DFT results

Calculations on a Zn<sub>Cd</sub> center (site 2 of 6) in cadmium monoxide in P3m1 (1 in every 24 substituted) with r²SCAN yield a lattice constant a of 3.602 Å, a lattice constant c of 17.18 Å, a mean distance from the doped site to its 4 nearest neighbours of 2.000 Å and a change in volume per atom of -1.331 %. With HISS, we obtain for a (101) slab of Ti<sub>5</sub>Ru<sub>4</sub>Al in P4/mmm (12.0 Å thick layer) a work function of 3.6 eV.